α-cristobalite SiO₂(101) with a single-silanol density of 4.9 nm⁻², band of the O-H stretch of weakly hydrogen-bonded OH bonded to Si (the highest in wavenumber of 3 such; one mode per cell) at the reacting site after the step O-H* + HfI4 → O-HfI3* + HI, 1.6 nm² cell by r2SCAN+rVV10 (remark: the product may have lower forms) → mean length of the bonds involved in the stretch 0.963 Å, longitudinal interatomic force constant (Cartesian IFC) of the bond 49.4 eV/Å², hydrogen-bonded H···O separation 2.49 Å
clean W(110) surface, band of the W-O stretch of O bonded to Mo and three W (mixed with the antisymmetric W-O stretch of O bonded to Mo and three W; antisymmetric Mo-O stretch of O bonded to Mo and three W; the 3rd highest in wavenumber of 3 such; one mode per cell) at the reacting site after the step MoO2Cl* → MoO2* + Cl* (earlier: MoO2Cl2 dissociates at its bond to Cl), 1.1 nm² cell by rev-vdW-DF2 (remark: other bonds also changed, which the equation doesn't show; the product may have lower forms) → mean length of the bonds involved in the stretch 2.171 Å
clean Mo(110) surface, band of the B-Cl stretch of Cl bonded to B and Mo (mixed with the symmetric Mo-B stretch of B bonded to two Cl and three Mo; one mode per cell) at the reacting site after the step BCl3 → BCl2* + Cl*, 1.1 nm² cell by PBEsol (remark: the product may have lower forms) → mean length of the bonds involved in the stretch 1.846 Å
clean Ir(111) surface, band of the Ir-O stretch of O bonded to Ir and Mo (2 modes per cell) at the reacting site before the step MoO2Cl* → MoO2* + Cl* (earlier: MoO2Cl2 dissociates at its bond to Cl), 1.0 nm² cell by rev-vdW-DF2 → mean length of the bonds involved in the stretch 2.135 Å